1. AlAgMo₂O₈ (P3̄m1, No. 164), in the ScAgMo₂O₈ lattice: r2SCAN+rVV10 (remark: doubtful) hole mass (harmonic mean over directions) 6.908 m_e